## a-InGaZnO (In:Ga:Zn = 2:3:1), O atom (neighbours Ga at 1.89 Å (which has 5 O), In at 2.12 Å (5 O), In at 2.34 Å (6 O), In at 2.42 Å (4 O); 2.52 Å from the defect) at an O vacancy (charge 0; the missing O was bonded to 2 In, 1 Ga and 1 Zn; nearest metals In at 1.9 Å, Ga at 2.2 Å, Zn at 2.4 Å, In at 2.8 Å and Ga at 3.5 Å), 1 eV broadening, energy scale calibrated to ZnO's measured peak
LAK with a full core hole on r2SCAN geometries results
remark: not checked against measurements; a learned potential made the glass
O K-edge absorption cross section at the 1st of 4 peaks: 0.97 Mb
cross section at the 2nd of 4 maxima in the O K-edge NEXAFS: 0.91 Mb
O K-edge XAS peak height (absolute cross section, 3rd of 4 peaks): 0.59 Mb
O K-edge XAS peak cross-section (peak 4 of 4): 0.41 Mb

## low-cristobalite SiO<sub>2</sub> (101) facet terminated by single silanols at 4.9/nm², O atom (in CH3O3Zn; bonded to C, O and Zn) of the adsorbed product of the step O-ZnMe* + O3 → O-Zn(OOOMe)* (earlier: ZnMe2 binds at O-H and loses Me as CH4), coverage 0.61 per nm²
r2SCAN on r2SCAN+rVV10 geometries results
remark: the product may have lower forms; less sure, as electrons probably drifted into a level that the hole pulls down
Bader atomic charge q(O) in the core-hole final state, hole charge counted: -0.38 e
Bader electrons gained by the adsorbate upon core-hole creation (overestimates the charge transfer): 0.15

## gaseous As2, name: diarsenic
binary-encounter-Bethe (BEB) theory on G0W0 levels//ωB97X-D3(BJ) results
remark: not checked against measurements
E(σ<sub>max</sub>) for electron-impact ionization: 50 eV

## triclinic ordered GeSe<sub>0.75</sub>S<sub>0.25</sub> (space group P-1, #2), P<sub>S</sub>, an ordered alloy
DFT-HSE06 results
closest phosphorus–germanium distance, charge state 0: 2.44 Å
displacement of P from the lattice site in charge state 0: 0.20 Å
closest phosphorus–germanium distance, charge state -1: 2.44 Å
displacement of P from the lattice site in charge state -1: 0.16 Å

## a free-standing (111) film of 6 cation layers cut from polar orthorhombic (Pca21) ZrO2, polar axis c, with 1 × (OH⁻ added on the positive face and H⁺ added on the negative face), doped with 1 Sr for Zr and 1 O vacancy per 46 Å² cell, dopants in the outermost cation layer at the polarization's positive face
r2SCAN on r2SCAN+rVV10 geometries results
remark: the same calculation in r2SCAN+rVV10 missed its lab check; includes a lasting rearrangement of the host; the doped film is only metastable with the dopants in the middle
strontium segregation energy relative to the mid-slab position, negative values favorable: -2.725 eV per Sr

## Mo(110), with half a layer of O in threefold hollows (2×1), Ti atom (in C9H21O3Ti; bonded to 3 O, and to 2 O of the surface) of reacted Ti(OiPr)4 (split into C9H21O3Ti (on Mo and O) and C3H7O (on Mo)), coverage 0.55 per nm²
PBEsol ΔSCF on r2SCAN+rVV10 geometries results
remark: its lab check passed, but had no case like this; its calibration, in a metal, may not carry over; other products may be lower; less sure for a transition metal in a compound
Ti 2p3/2 core-level binding energy relative to E<sub>F</sub> (calibrated against one experimental peak): 456.01 eV

## interstitial oxygen in amorphous InGaZnO<sub>4</sub> quenched at 270 K/ps, at a site where it rests at charge 0 as a peroxide ion, with O bonded to In at 2.15 Å, In at 2.21 Å, Zn at 2.36 Å, and O bonded to Zn at 1.99 Å, Zn at 2.12 Å
HSE06 (relaxed in HSE06) results
remark: a learned potential made the glass; not checked against measurements, and a related check on crystals missed; one site in one model
(2-/0) transition level above the valence band: 1.62 eV

## ZrB2 (space group P6/mmm), Hf migration by the vacancy mechanism, on Zr's site, paired with a vacancy of Zr
optB86b-vdW on r2SCAN geometries results
remark: the same calculation in r2SCAN missed its lab check; may not be converged with the cell's size
Q at fixed vacancy concentration: 6.12 eV

## MFM capacitor at V = 0 (film: Pca21 Hf<sub>0.5</sub>Zr<sub>0.5</sub>O<sub>2</sub> (001), both electrodes: W (110)), 8 cation planes thick, ordered alloy, at +2% biaxial strain, bcc W strained to fit the film, abrupt single-domain model, polarization counted from cubic fluorite
TASK on r2SCAN+rVV10 geometries results
remark: the same calculation in r2SCAN+rVV10 missed its lab check; includes any change in the interface's bonding
electron barrier change ΔΦ<sub>n</sub> upon polarization switching (away from the electrode minus toward it): -0.68 eV

## AlN, V<sub>N</sub>-S<sub>N</sub>, charge +1, spin 1/2, about C1 symmetry
r2SCAN on HSE06 geometries results
sum of Al atomic spin populations: 0.71 electrons
sum of N atomic spin populations: 0.29 electrons
sum of S atomic spin populations: 0.01 electrons

## ordered Hf<sub>0.5</sub>Zr<sub>0.5</sub>O<sub>2</sub> (space group Pc, #7), Ag<sub>Hf</sub>, net spin 1 μB at charge -2 and 0 μB at charge -3
DFT-r2SCAN results
remark: such values missed their lab check
Franck–Condon energy E<sub>FC</sub> in final charge state -2, from the ground-state geometry of initial charge state -3: 0.89 eV
Huang–Rhys factor in charge state -2, starting from the geometry of charge state -3: 18
accepting-mode phonon energy ħΩ for charge state -2, along the -2/-3 configuration coordinate: 42 meV
Franck–Condon energy E<sub>FC</sub> in final charge state -3, from the ground-state geometry of initial charge state -2: 0.94 eV
Huang–Rhys factor in charge state -3, starting from the geometry of charge state -2: 20
accepting-mode phonon energy ħΩ for charge state -3, along the -2/-3 configuration coordinate: 41 meV

## hydroxylated m-HfO<sub>2</sub>(-111) surface (OH coverage: 2.3 nm⁻² terminal, 2.3 nm⁻² bridging), band of the Si-O stretch of O bonded to Hf and Si (one mode per cell) at the reacting site after the step O-H* + SiMe3Cl → O-SiMe3* + HCl, 1.3 nm² cell
r2SCAN+rVV10 results
remark: the product may have lower forms
average length of the stretching bonds: 1.636 Å
Cartesian force constant of the bonded pair projected onto the bond axis: 24.1 eV/Å²
contribution of the assigned motion to the band: 58 %

## ZnO, Al<sub>Zn</sub>-Ag<sub>Zn</sub>, charge +1, spin 1/2, about C1 symmetry, nucleus: Ag with 4 O at 2.10 to 2.40 Å, part of the defect and with the most spin
DFT-HSE06 results
remark: transition-metal guests' couplings missed their lab check; the orbital term is left out, and may be large
principal ¹⁰⁷Ag hyperfine coupling constant of smallest magnitude: 72.6 MHz
principal ¹⁰⁷Ag hyperfine coupling constant of intermediate magnitude: 93.8 MHz
largest-magnitude principal value of the ¹⁰⁷Ag hyperfine tensor: 166 MHz
core-polarisation contribution to the isotropic ¹⁰⁷Ag hyperfine constant: 15.8 MHz

## bare Ti(0001) substrate, ordered monolayer of the phosphonic acid C12H27O3P (R-PO(OH)2 → RPO3H* + ½ H2, R = dodecyl), 3.37 molecules per nm², 1 per cell
optB88-vdW on rev-vdW-DF2 geometries results
remark: not checked against measurements; r2SCAN+rVV10's magnetism here may be an artefact; without spin, though the layer may be magnetic
energy change per molecule on reaction of the gas with the uncoated surface (negative if energy is released): -5.34 eV

## a-InGaZnO (In:Ga:Zn = 1:1:2), In atom (bonded to 5 O at 2.07 to 2.28 Å), defect-free, quenched sample 7
DFT-r2SCAN results
remark: such values missed their lab check, which had only other elements; a learned potential made the glass
indium-115 quadrupolar coupling C_Q: 282 MHz
asymmetry parameter of the nuclear quadrupole interaction: 0.87

## orthorhombic Sb<sub>2</sub>Se<sub>3</sub>, Pd<sub>Sb</sub>, on the 4c site with 5 Se neighbours at a mean 2.84 Å
r2SCAN+rVV10 with HSE06 band edges results
zero-phonon energy for electron capture at a centre of charge 0: 0.71 eV
relaxation energy for electron capture in charge state 0: 0.44 eV
mean energy of the phonons coupled to electron capture by a center of charge 0: 13 meV
lower limit of the Huang-Rhys parameter for electron capture at q = 0: 33.2
classical nonradiative multiphonon (NMP) barrier for electron capture in charge state 0: 0.04 eV

## MgO, Cu<sub>Mg</sub>, neutral, 1 unpaired electron
DFT-HSE06 results
remark: its small supercell probably lowers the symmetry; from a small supercell, whose images affect the defect strongly
nearest-neighbor Cu–O distance: 2.02 Å
radial force constant of the shortest Cu–O pair: 3.2 eV/Å²
2nd shortest Cu-O interatomic distance around Cu: 2.04 Å
k<sub>stretch</sub>(Cu–O) for the 2nd closest O atom to Cu: 2.5 eV/Å²
3rd to 6th shortest Cu–O interatomic distance: 2.15 Å
Cu–O bond-stretching force constant k (3rd–6th closest O atoms): 1.4 eV/Å²

## Mg-doped Σ13 (510)[001] symmetric tilt grain boundary in fcc Al, substituting on the most compressed Al site, one solute atom per 1.22 nm²
DFT-r2SCAN results
remark: this method missed its lab check
solute binding energy relative to a substitutional site in bulk Al, negative if bound: 0.43 eV

## SiH<sub>2</sub>CH<sub>3</sub> on CoSi(100) with mixed Co/Si termination and an iPr-amd precoverage of 1.3 per nm², 1.56 nm² cell, iPr-amd: N,N'-diisopropylacetamidinate
rev-vdW-DF2 results
total net Bader charge summed over the adsorbate atoms: 0.00 e
work function change upon adsorption, ΔΦ: -0.03 eV
highest harmonic vibrational frequency of the adsorbate: 3016 1/cm

## GaN, Be<sub>i</sub>-Al<sub>Ga</sub>, charge +2, atom: N with 1 Be at 1.67 Å, 1 Al at 1.95 Å and 3 Ga at 2.05 to 2.12 Å, 1.7 Å from the defect
PBEsol ΔSCF on r2SCAN geometries results
remark: such values missed their lab check
N 1s core-level shift relative to the perfect crystal: 1.28 eV

## the gas-phase dissociative ionization e⁻ + Ru(CO)4(py) → Ru(CO)3(py)⁺ + CO + 2 e⁻, py: pyridine
r2SCAN-D4//ωB97X-D3(BJ) results
remark: not checked against measurements
thermochemical onset at 0 K: 7.98 eV

## tetragonal ZrSiO<sub>4</sub> (space group I4<sub>1</sub>/amd, #141), H<sub>i</sub>-La<sub>Zr</sub>, charge +1, spin 1/2, about C1 symmetry, nucleus: Si with 4 O at 1.61 to 1.67 Å, 2.99 Å from the atom with the most spin
PBEsol on HSE06 geometries results
remark: this charge is never the stable one; the isotropic part lacks core polarization
Si-29 contact hyperfine constant: 10.4 MHz
²⁹Si anisotropic HFCC A<sub>aniso</sub> (A∥ = A<sub>iso</sub> + 2A_aniso): -0.39 MHz

## RhCl(CO)<sub>2</sub>* → Rh(CO)<sub>2</sub>* + Cl* on Al/Rh-terminated RhAl(110) with 5.9 Cl/nm² preadsorbed, 1.01 nm² cell
rev-vdW-DF2 results
remark: this method missed its lab check on clean surfaces' barriers; an adsorbed state may be short-lived; the saddle has no imaginary mode on a rigid slab; the top lies below the separated reactants or products
transition-state energy relative to the adsorbed reactant: -0.03 eV

## Pt (space group Fm-3m), free-standing 1.13 nm thick (111) film, 5 atomic layers, with 7.5 O atoms/nm² adsorbed in an ordered layer on the top face, 300 K, current along [1-21]
PBEsol + non-self-consistent spin-orbit coupling results
remark: not checked against measurements
ballistic Landauer conductance per width: 15.9 G₀/nm
ballistic conductance per unit cross-sectional area: 1.09 ×10¹⁵ S/m²
area-normalized ballistic conductance relative to bulk: 0.613
ratio of electrical conductivity to that of the bulk for a common constant relaxation time: 0.430
ballistic conductance normalised by that of the bare film for the same transport direction: 0.720

## solid Mn(C10H27Si3)(C9H21Si2) (C10H27Si3 has SMILES C[Si](C)(C)[C-]([Si](C)(C)C)[Si](C)(C)C, C9H21Si2 has SMILES C[Si](C)(C)C=C[CH-][Si](C)(C)C), molecular crystal, space group P-1, 2 formula units per primitive cell
rev-vdW-DF2 results
remark: this method missed its lab check on differences between like compounds; probably too high, as the crystal has no thermal expansion or disorder
solid-to-vapor entropy change at 1 bar and 298 K: 253 J/(mol K)

## a-InGaZnO (In:Ga:Zn = 1:3:2), O atom (bonded to 2 Ga and 2 Zn; 3.01 Å from the defect) at an O vacancy (charge 0; the missing O was bonded to 2 Ga and 1 Zn; nearest metals Ga at 1.5 Å, Ga at 1.6 Å, Zn at 1.9 Å, Ga at 3.5 Å and Zn at 3.5 Å)
HSE06 on r2SCAN geometries results
remark: such values missed their lab check; a learned potential made the glass; the sign means little, as η is near 1
C_Q(¹⁷O): -2.50 MHz

## a-InGaZnO (In:Ga:Zn = 5:1:6), Ga atom (with a share of the trapped electrons; neighbours O at 1.86, 1.92 and 2.08 Å; nearest metal Zn at 2.40 Å; 2.67 Å from the defect) at an O vacancy holding one H (charge -1; as H on metal; the missing O was bonded to 3 In and 1 Ga; nearest metals In at 2.2 Å, In at 2.6 Å, Ga at 2.7 Å, In at 2.8 Å and In at 3.3 Å)
HSE06 on r2SCAN geometries results
remark: such values missed their lab check; a learned potential made the glass; it may ionize in a larger cell; metals trap two of the electrons, and in HSE06 such forms are almost never as stable as charge +1
⁷¹Ga QCC (C_Q): 26.1 MHz
asymmetry parameter of the nuclear quadrupole interaction: 0.26

## gaseous AlMe3(OMe2), name: (dimethyl ether)trimethylaluminium
G0W0@ωB97X-D3(BJ)//ωB97X-D3(BJ) results
vertical ionization energy from occupied level 1 (counted from the HOMO, degenerate levels as one): 9.3 eV

## WCl<sub>6</sub>(a) + BH<sub>2</sub>(a) → WCl<sub>5</sub>(a) + BH<sub>2</sub>Cl(a) on a W(110) surface
harmonic transition-state theory on rev-vdW-DF2 results
remark: this method missed its lab check on barriers; only an estimate, as no saddle converged; further bonds break past the saddle
log10 of the forward rate coefficient in s⁻¹ per surface site at 200 °C, for unit coverages of the reactants: 12.0
log10 of the forward rate coefficient in s⁻¹ per surface site at 300 °C, for unit coverages of the reactants: 12.1
log10 of the forward rate coefficient in s⁻¹ per surface site at 400 °C, for unit coverages of the reactants: 12.2
log10 of the backward rate constant in site⁻¹ s⁻¹ at 300 °C and unit coverages: -13.7

## Cu(111)/double-layer graphene coincidence interface containing Ta, one solute atom per 0.66 nm², matched at 12:13 surface cells, rotated by 16.1°, graphene strained by -1.5% and -1.5%
rev-vdW-DF2 results
remark: not checked against measurements; an idealized interface, with no sites tried inside the graphene
E<sub>seg</sub> at the most favorable segregation site, relative to a substitutional site in bulk Cu (negative if bound): 0.15 eV

## gaseous Rh(EtCp)2, name: bis(ethylcyclopentadienyl)rhodium
binary-encounter-Bethe (BEB) theory on G0W0 levels//ωB97X-D3(BJ) results
remark: not checked against measurements
total EI cross section (50 eV): 43.1 Å²
total EI cross section (70 eV): 45.0 Å²
total EI cross section (100 eV): 43.4 Å²
total EI cross section (200 eV): 34.1 Å²
total EI cross section (500 eV): 19.9 Å²
total EI cross section (1000 eV): 12.0 Å²

## zincblende Si<sub>0.5</sub>Ge<sub>0.5</sub>, Cr<sub>Si</sub>, an ordered alloy, charge -1, spin 3/2, about C3v symmetry, nucleus: Si with 4 Ge at 2.37 to 2.40 Å, 4.07 Å from the atom with the most spin, mean of 3 alike
PBEsol on HSE06 geometries results
remark: may be spin-contaminated; the isotropic part lacks core polarization
Si-29 contact hyperfine constant: -9.41 MHz
²⁹Si anisotropic HFCC A<sub>aniso</sub> (A∥ = A<sub>iso</sub> + 2A_aniso): -0.38 MHz